compound	system	theory	remark	stable charge with the Fermi level at the VBM of amorphous InGaZn4O7 [e]	stable charge with the Fermi level at the CBM of amorphous InGaZn4O7 [e]
In_Al point defect close to the interface of amorphous Al2O3 on amorphous InGaZn4O7	4-coordinated site (all O) in amorphous Al2O3, 0.9 Å away from interface 1	HISS	one site in one model; shallow levels aren't counted	1	0.00
O-deficient site (V_O) with added H close to the a-HfO2/a-InGaZn4O7 interface	z = 6.7 Å into amorphous InGaZn4O7, with z = 0 at interface 1	TASK	one site in one model; shallow levels aren't counted; the passivant doesn't stay bonded at the defect; includes a wider rearrangement of the stack; its depth differs with its charge	3	1